First-principles data

Formula; Space group; Functional; Result
Ti2Si3C5; P3m1, No. 156; MACE-MPA-0 (machine-learned potential); "c44 74.10 GPa; ν (Hill average) 0.301; longitudinal wave velocity of the polycrystalline aggregate 9.179 km s⁻¹; polycrystalline shear wave velocity 4.898 km s⁻¹; Debye characteristic temperature from elastic data 720.2 K"
sodium tetrafluoroaurate (NaAuF4); I4/mcm, No. 140; DD-RSH-CAM; calculated lowest direct band-gap energy E_dir 8.422 eV
Mo2Pb3Sb; Fmm2; DFT (LDA); V/N 21.6 Å3/atom
VN2S6; R3, No. 146; rVV10; minimum optical phonon frequency ω_min at the Γ point (imaginary modes negative) 104.8 cm-1